Calculated properties

Crystal  Space group  Case  Theory  Remark  Result
the aqueous cleavage of the Si-O bond of Si(OH)2-O in the ring Si(OH)2O(Si(OH)2O)3 (a cluster model of SiO2) by HF  -  3 further explicit waters, etchant at 1 mol/L, associative path  LC-ωPBE-D3(BJ)/SMD//B3LYP-D4  this method missed its lab check  overall free-energy barrier ΔG‡ (25 °C, largest climb from the reactants or any earlier minimum) 55.5 kJ mol⁻¹; log₁₀(k<sub>TST</sub>/s⁻¹) per bond (25 °C, [etchant] = 1 M) 3.1
wurtzite gallium mononitride  -  Si at the Ga position  r²SCAN with HSE06 band edges  a further charge may be stable; this method missed its lab check  most positive thermodynamically stable charge state 1 e; q<sub>min</sub> (lowest stable charge state) 0.00 e
aqueous conversion of [LaF3(OH)(H2O)3]⁻ (distorted capped trigonal prismatic, singlet) to [LaF3(OH)]⁻ (tetrahedral, singlet)  -  balanced by liquid water  r²SCAN-D4/SMD//B3LYP-D4 with no outer waters  not checked against measurements  ΔG° at 25 °C -7.3 kJ mol⁻¹
bare Cu(100)  -  ordered monolayer of the phosphonic acid C11H25O3P (R-PO(OH)2 → RPO3H* + ½ H2, R = undecyl), 5.26 molecules per nm², 2 per cell  rev-vdW-DF2  not checked against measurements  WF of the uncoated surface 4.81 eV
a-MoO<sub>3</sub> with 4.1 OH/nm² (Mo native oxide model)  -  reaction HfCp(NMe2)3 → Hf(C5H5)(NMe2)2* + NMe2* (HfCp(NMe2)3 = (cyclopentadienyl)tris(dimethylamido)hafnium), 1.46 nm² cell  r²SCAN+rVV10  this method missed its lab check on barriers; a lower path may exist; an electron probably moves on adsorption; one patch of a glass that a learned potential made; the path was followed in a higher electronic state  barrier height measured from the adsorbed state 0.82 eV
isolated Mo adatom on a freestanding 2H-phase MoS<sub>2</sub> monolayer biaxially stretched by 2%  -  -  rev-vdW-DF2  the same atoms are lower as another defect; not checked against measurements  binding energy of the free neutral atom to the sheet (positive if bound) 2.30 eV
a-InGaZnO<sub>4</sub> with 6.9 OH/nm²  -  reaction O-Ga(NMe2)2* + H2O → O-Ga(NMe2)(OH)* + HNMe2 (co-reactant's ligand exchange; following O-H* + Ga(NMe2)3 → O-Ga(NMe2)2* + HNMe2; the grafted Ga is bonded to one O and one OH of the surface), 1.16 nm² cell  transition-state theory on RPBE//r²SCAN+rVV10  r2SCAN+rVV10 missed its lab check on barriers; a higher saddle may lie on the way; a lower path may exist; one patch of a glass that a learned potential made  base-10 logarithm of the per-site rate (s⁻¹, per free site) of barrier crossing from the gas at 1 Torr and 100 °C -1.8; base-10 logarithm of the per-site rate (s⁻¹, per free site) of barrier crossing from the gas at 1 Torr and 200 °C -0.9; base-10 logarithm of the per-site rate (s⁻¹, per free site) of barrier crossing from the gas at 1 Torr and 300 °C -0.2; base-10 logarithm of the per-site rate (s⁻¹, per free site) of barrier crossing from the gas at 1 Torr and 400 °C 0.2; log k (base 10, s⁻¹) referenced to the adsorbed state, T = 100 °C 6.5
alpha-AlF<sub>3</sub> (01-12), 5-fold coordinated site  -  reaction Al* + 3 F* + HCl(g) → Al vacancy + AlF2Cl(g) + HF(g) at a top Al atom (originally bonded to 5 F), 1.92 nm² cell  ωB97M-V//r²SCAN+rVV10  r2SCAN+rVV10 missed its lab check on which materials etch  overall reaction energy, normalized per atom removed 5.67 eV
4H-carborundum  -  C-on-Si antisite defect neighboring a C interstitial, 4H polytype, charge +2, Cs symmetry, local vibrational mode: the highest of 5, shared by the defect's C and C  DFT-r2SCAN  -  modal KE fraction on the other defect C 0.49; KE(C)/KE(mode) for one of the defect's two C atoms 0.48; polar angle θ of the displacement relative to c (other C of the two in the defect) 55 deg
centrosymmetric orthorhombic (Pbcn) HfO<sub>2</sub> with La dopants on 12.5% of the metal sites and dopant-compensating vacancies on 3.12% of the O sites  -  stress-free, one quasi-random Hf28La4O62 cell  HSE06 on r²SCAN+rVV10 geometries  not checked against measurements  E<sub>HOMO</sub> − E<sub>HOMO</sub>(polar Pca2_1 phase), anion-aligned -0.26 eV; CBM relative to the polar Pca21 phase's CBM, anion-aligned -0.77 eV
wurtzite CoO(0001) with 5.7 bridging OH per nm² (a model of cobalt's native oxide) versus amorphous SiO2 with 4.1 OH per nm²  -  initial uptake of MoCl5 after the inhibitor acetylacetone (enol) (100 Pa; a full layer wherever it stays), precursor at 10 Pa  transition-state theory on optB88-vdW//r²SCAN+rVV10 (no better than guessing on published processes)  r2SCAN+rVV10 missed its lab check on sticking probabilities; first steps on ideal surfaces, not a film's selectivity; one patch of a glass that a learned potential made; the slab has a lower form; this approach missed its lab check on selectivity; this method nearly closes the oxide's gap; uptake on SiO2 may be too low; uptake on oxidised Co may be too high  log₁₀(r(oxidised Co)/r(SiO<sub>2</sub>)), T = 250 °C 0.0
Hf-doped wurtzite Al<sub>0.67</sub>Sc<sub>0.33</sub>N with Hf on 18.8% of cation sites and charge-compensating vacancies on 6.25% of cation sites  -  stress-free, one quasi-random Al20Sc16Hf9N48 cell, single domain  r²SCAN+rVV10  -  clamped-ion term e33^(0) -0.08 C/m²; piezoelectric tensor component e33, internal-displacement contribution 5.24 C/m²; frozen-ion elastic constant C33 351 GPa
amorphous SiO2 with 1.4 free OH per nm²  -  etch step (*O)3SiF + HF(g) + HF(g) → (*O)2SiF2 + *OH + HF(g) (HF breaking the Si-O back bond, with a second HF as the proton's relay), at the Si that starts bonded to F at 1.58, O at 1.62, O at 1.64 and O at 1.66 Å, whose 1.66 Å bond breaks, 1.45 nm² cell  RPBE//r²SCAN+rVV10  r2SCAN+rVV10 missed its lab check on barriers; a lower adsorbed state, with the proton already passed, may exist; one patch of a glass that a learned potential made; one site of one small amorphous model; the surface is metastable, as it has a lower form  barrier height ΔE‡ above the adsorbed pre-reaction complex 1.13 eV
a 3-layer stack of MoSi2N4 in AbBcBbA BcCaCcB CbBaBbC stacking  -  sites lettered from the bottom, anions in capitals  r²SCAN+rVV10  -  fixed lattice constant (a = a<sub>monolayer</sub>) 2.891 Å
bare Co(0001) surface  -  surface Co atom (bonded to H and 9 Co; level with the adsorbate-free surface's top heavy atom; one of 2 alike) beside reacted PH3 (split into PH2 (on Co) and H (on Co)), coverage 1.19 per nm²  r²SCAN+rVV10  other products may be lower  bond length d(Co-H) 1.76 Å; d<sub>min</sub>(Co–Co) 2.41 Å; d<sub>max</sub>(Co–Co) 2.48 Å
reaction Ru(cymene)(chd)* → Ru(cymene)* + chd* on Ru(0001)  -  chd: 1,3-cyclohexadiene, cymene: p-cymene  harmonic transition-state theory on RPBE//rev-vdW-DF2  the path may rise further; only an estimate, as no saddle converged; the reactant is unbound in this method, so this means little  log10 k<sub>fwd</sub> (s⁻¹) at 200 °C 5.5; log10 k<sub>fwd</sub> (s⁻¹) at 300 °C 6.8; log10 k<sub>fwd</sub> (s⁻¹) at 400 °C 7.7
amorphous mixed oxide of indium, gallium and zinc in the atomic proportions 10:1:1  -  O atom (bonded to 3 In and 1 Zn; 3.29 Å from the defect) at an O vacancy (charge 0; the missing O was bonded to 3 In; nearest metals In at 1.8 Å, In at 1.8 Å, In at 3.0 Å, In at 3.2 Å and In at 3.5 Å)  LAK on r²SCAN geometries  such values missed their lab check; a learned potential made the glass  ¹⁷O quadrupolar coupling constant C_Q -2.33 MHz
the reaction Rh(CH2CHCHCH2)(Cp)* → Rh(CH2CHCCH2)(Cp)* + H* on Rh(111)  -  -  harmonic transition-state theory on rev-vdW-DF2  this method missed its lab check on barriers  log10 k<sub>fwd</sub> (s⁻¹) at 200 °C 7.0; log10 k<sub>fwd</sub> (s⁻¹) at 300 °C 7.9; log10 k<sub>fwd</sub> (s⁻¹) at 400 °C 8.6; log₁₀(k_−1/s⁻¹), reverse step, per site with θ = 1 for each reacting adsorbate, T = 300 °C 1.6; log₁₀ of the surface reaction probability per collision from the gas phase at 300 °C 0.0
interstitial B at the coincidence interface of Al3Sc(111) with Ru(0001)  -  one solute atom per 0.87 nm², matched at 3:13 surface cells, rotated by 16.1°, Ru strained by 2.7% and 2.7%  DFT-PBEsol  not checked against measurements; an idealized interface, with no sites tried inside the Ru  segregation energy at the most stable site, relative to an interstitial site in bulk Al<sub>3</sub>Sc (negative = favourable) -1.40 eV
interstitial Co atom in borosilicate glass with a B:Si ratio of 4:15  -  charge 0, mean over cells  DD-PBE0 on r²SCAN geometries  not checked against measurements; the glass is a bond-switching model; an electronic state is unsure  ΔE‡ for 10 Å migration from the lowest-energy site 1.39 eV
hexagonal gallium monoarsenide  P6<sub>3</sub>mc, no. 186  (11-20) IDB*, repeated every 30 Å  TASK on r²SCAN geometries  not checked against measurements; a shift away from the gap comes only from the repetition  computed band-gap shrinkage -0.007 eV; VBM shift relative to the perfect crystal -0.014 eV; conduction band offset relative to the perfect crystal (positive upward) -0.006 eV
t-phase HfO<sub>2</sub> (space group P42/nmc) with 18.8 cation% Ce  -  stress-free, one quasi-random Hf26Ce6O64 cell  DFT-PBEsol  not checked against measurements; the tetragonal cell is distorted, and is tetragonal only on average  mean high-frequency relative permittivity 5.73
rutile titanium(IV) oxide  -  Fe at the Ti position, charge +1, spin 3/2, about C2v symmetry, nucleus: O with 3 Ti at 1.92 to 2.03 Å, 3.54 Å from the atom with the most spin, mean of 2 alike  PBEsol on HSE06 geometries  this charge is never the stable one; the ground state is unsure; the sign means little, as η is near 1  electric quadrupole interaction constant eQV_zz/h of O-17 -1.19 MHz
CHCHO(a) → HCO(a) + CH(a) on the iridium (111) surface  -  -  RPBE//rev-vdW-DF2  not checked against measurements  surface reaction energy ΔE, each adsorbate in its own cell -0.40 eV